First-principles data

When NbVO4 (space group I41md, #109) (-4.5% uniaxial strain along [001]) is calculated with r²SCAN, the density of states within about 0.4 eV of the Fermi level is 0.214 states/eV per atom, the spin polarisation near the Fermi level is 81.58 % and the largest spin moment on one atom is 1.644 μB.

We ran CHGNet 0.3.0+D3(BJ) (machine-learned potential) on SnHf3O8 (space group P3m1, #156) (+0.5% biaxial strain in the (0001) plane) and found that its energy relative to the unstrained cell is 0.328 meV/atom and its mean in-plane stress, positive in tension is 0.316 GPa.

We ran PET-OMAD-S (machine-learned potential) on BaAl2SnO6 (space group P4/mmm, #123) and found that its volume is 10.7 Å³/atom.

When PbCd2S2Se (space group P3m1) is calculated with HSE06, the computed smallest direct gap is 2.022 eV.